Computed values

Task: estimate the r2SCAN+rVV10 result for C₁₄H₁₈O₄ (space group P2₁, #4).
Answer: density of states effective mass for electrons 4.1 m_0, effective DOS Nc (T = 300 K) 2.1e+20 per cm³, energy difference between the first and second conduction bands 0.06 eV, hole effective mass mp* 7.4 m_0, m*_DOS,h 5.8 m_0 and VB effective density of states at room temperature 3.5e+20 per cm³

Task: estimate the r2SCAN+U+rVV10 result for KVI₄ (space group P1̄, #2).
Answer: hole effective mass along the a axis 0.52 m_0, hole effective mass along a direction 12° from [011] 2.0 m_0 and hole effective mass along a direction 18° from [011̄] 24 m_0

Task: estimate the r²SCAN result for HfNiPdIn (space group F4̄3m, #216).
Answer: V/N 16.4 Å³ per atom

Task: estimate the HSE result for Cs₂Li₂SiS₄ (space group P1̄, #2).
Answer: computed energy band gap 4.30 eV

Q: What does r2SCAN+rVV10 give for C₇H₇NS₅ (space group P2₁/c, #14)?
A: The V/N is 13.3 Å³ per atom.

Q: What does r²SCAN give for Ba₆IrPdAu₂ (space group R3, #146)?
A: The V/N is 41.1 Å³ per atom.

Q: What does r2SCAN with spin–orbit coupling give for CrIr₃ (space group Pm3̄m, #221)?
A: The m_orb(Cr) for M ∥ a is 0.055 μ_B and the m_orb(Ir) for M ∥ a is 0.072 μ_B.

Task: estimate the r2SCAN+rVV10 result for BiPSe₄ (space group C2/c, #15).
Answer: average Bader charge of Bi 1.13 e, average Bader charge of P 0.53 e and average Bader charge of Se -0.41 e

Task: estimate the r2SCAN+U result for La4Mn3TiO12 (space group P-1).
Answer: elastic modulus c11 266 GPa, elastic modulus c12 105 GPa, elastic modulus c13 134 GPa, elastic modulus c22 173 GPa, elastic modulus c23 124 GPa and elastic modulus c33 252 GPa

Q: What does r²SCAN give for half-Heusler MnPtSb?
A: The elastic modulus c11 is 152 GPa, the elastic modulus c12 is 101 GPa and the elastic modulus c44 is 44.1 GPa.

Q: What does r²SCAN give for Ca₂Rh₅InGa₂ (space group P4/mbm, #127)?
A: The modulus of the indium nuclear quadrupole coupling e²Qq/h is 73.7 MHz, the position of the highest-frequency peak in the indium NQR spectrum is 12.3 MHz, the electric field gradient Vzz at Ga is 2.24 ×10²¹ V/m², the EFG asymmetry parameter η at the Ga site is 0.33, the modulus of the gallium nuclear quadrupole coupling e²Qq/h is 9.26 MHz and the position of the highest-frequency peak in the gallium NQR spectrum is 4.71 MHz.

Q: What does r²SCAN give for C40 TaGe2 (space group P6422)?
A: The computed energy band gap is 0.00 eV.
Measurements on it find a band gap of 0 eV (C40, a metal, no gap).